First-principles data

| formula | space group | system | method | result |
|---|---|---|---|---|
| hexagonal intermetallic TiZnAl | P6_3/mmc | - | HSE | bulk modulus 117 GPa |
| hexagonal intermetallic CaLaGdCu6 | P6_3/mmc | - | r²SCAN | theoretical band gap 0.0 eV |
| trigonal intermetallic Ti2Ni4ZnAl | P-3m1 | -1.2% uniaxial strain along [1-100] | GGA-PBEsol | volume 13 Å³ per atom |
| tetragonal intermetallic Sc3Pt2Ag | P4/mmm | - | mBEEF | volume 18 Å³ per atom |
| tetragonal BaO6SnTiZr | P4mm | -2.25% biaxial strain in the (001) plane | r2SCANh | theoretical band gap 2.0 eV |
| monoclinic C10H4N2S2 | P2_1/c | +3% biaxial strain in the (010) plane, other dimensions held | HSE06+D3(BJ) | mean electron effective mass 2.68 electron masses |
| monoclinic barium calcium copper antimonide (BaCaCu8Sb4) | C2/m | - | r²SCAN | mean distance from the Sb site to its 4 nearest neighbours 2.605 Å |
| Co3Si | P63/mmc | +1.5% uniaxial strain along [1-100] | GFN1-xTB (tight binding) | energy relative to the unstrained cell 1.690 meV/atom; uniaxial stress, positive in tension 3.061 GPa |